[LDA] Al2SbBi (space group P-4m2), on the lattice of Ga2SbBi: K0 = 54 GPa
[WC] MgPt2Al (space group No. 123) (remark: doubtful: it includes the strain energy of another functional's geometry): ΔHf = -0.96 eV per atom
[SevenNet-0+D3(BJ) (machine-learned potential)] C18H8N4O2 (space group No. 12), [100] axis strained uniaxially by +2%: E(ε) − E(0) = 0.050 meV/atom, uniaxial normal stress (compression negative) = 0.056 GPa
[r2SCAN+D3(BJ)] C8H7NO2 (space group No. 4): largest O–ligand distance in the first coordination shell = 1.229 Å
[CHGNet 0.3.0 (machine-learned potential)] MnFe3Co2Pd2 (space group No. 38), pressurized to 15 GPa (remark: doubtful: it relaxed to a cell whose proportions differ from the given one's by over 8%): cell volume per atom = 11.4 Å3/atom
[r2SCAN+D3(BJ)] CuNCO (space group No. 11), under biaxial strain of +1.5% in the (001) plane (remark: doubtful): me* = 1.46 m_e
[HSE06] Fe2P2O7 (space group No. 14): highest spin moment of any atom = 3.710 μB
[r2SCAN] InAlWO6 (space group No. 163), under biaxial strain of +1.2% in the (11-20) plane: calculated bandgap energy = 2.98 eV
[TPSS] LuNbO4 (space group No. 13) (remark: doubtful: it includes the strain energy of another functional's geometry): ΔHf = -3.21 eV per atom
[LDA] Ti3MoGe2 (space group No. 164): mean density of states in a window of roughly ±0.2 eV centred on EF = 0.753 states/eV per atom
[HSE06] Si (space group No. 12): calculated bandgap energy = 0.80 eV; vs observed: Si (diamond structure, Fd-3m): band gap 1.12 eV
[r2SCAN+SOC] WNbV2C3 (space group No. 160): mean density of states in a window of roughly ±0.2 eV centred on EF = 0.498 states/eV per atom
[rev-vdW-DF2] ordered In0.125Ga0.875Se0.625S0.375 (space group No. 156): ΔHf = -0.60 eV per atom
[PBEsol+D3(BJ)] ordered AlP0.5As0.5 (space group No. 115) (remark: without LO-TO splitting): highest phonon wavenumber at q = 0 (without LO–TO splitting) = 428 cm^-1
[WC] Ni3Ag2CuSn2 (space group No. 6): calculated bandgap energy = 0.00 eV
[BEEF-vdW] VGe (space group No. 198): mean density of states in a window of roughly ±0.2 eV centred on EF = 0.572 states/eV per atom
[r2SCAN] Al3B2P3As2 (space group No. 160) (remark: doubtful): me* = 0.38 m_e
[r2SCAN] Nb3Ta2Mo2 (space group No. 166): cell volume per atom = 17.2 Å3/atom
[PBEsol+DMFT] Mn3FePd4 (space group No. 10), under biaxial strain of -0.5% in the (001) plane: calculated bandgap energy = 0.00 eV
[PBEsol] Ge3Si4C5 (space group No. 156): cell volume per atom = 12.5 Å3/atom
[PBEsol+SOC] NaAg3TiTe4 (space group No. 215): hole effective mass (harmonic mean over directions) = 0.444 m_e
[r2SCAN+rVV10] ZrNbSnS6 (space group No. 156): mean density of states in a window of roughly ±0.2 eV centred on EF = 0.288 states/eV per atom
[r2SCAN+D3(BJ)] AgS2TaO7 (space group No. 63), under biaxial strain of +1.6% in the (100) plane (remark: doubtful): me* = 2.21 m_e
[MEAM (force field)] V5Co (space group No. 65), under biaxial strain of -0.75% in the (001) plane: E(ε) − E(0) = 1.047 meV/atom, ⟨σ∥⟩ (tension positive) = -1.754 GPa